We ran r2SCAN+rVV10 on polar orthorhombic (Pca21) HfO2 with Gd on 6.25% of the cation sites and Ta on 6.25% of the cation sites (stress-free, one quasi-random Hf28Gd2Ta2O64 cell) (remark: not checked against measurements; 4f levels left out) and found that its calculated band gap (counting any defect levels) is 4.23 eV. When P21/c monoclinic Hf0.5Zr0.5O2 with 6.25% La and 6.25% Al cation-site substitution and 3.12% compensating O-site vacancies (fully relaxed Hf14Zr14La2Al2O62 supercell, one special quasi-random structure) is calculated with HSE06 (remark: not checked against measurements), the calculated band gap (counting any defect levels) is 5.56 eV.